DFT results

| Crystal | Space group | Functional | Remark | Magnetic moment per atom [μB/atom] |
|---|---|---|---|---|
| F$_3$FeNa | R$\bar{3}$, rhombohedral | r2SCAN meta-GGA | the magnetic order is undecided | 0.80 |